First-principles data

r2SCAN+SOC predicts that a neutral Ag-on-Ga antisite (site 1 of 2) in Ag12Ga3Sn (space group P4/mmm) (32-atom cell, from the pure elements) (remark: doubtful: it includes the strain energy of another functional's geometry) has an E_f of -0.2 eV.
r²SCAN gives a neutral Ba vacancy (3-fold site) in Ba2GaSnP (space group P-1) (30-atom cell, from the pure elements) an E_f of 4.6 eV.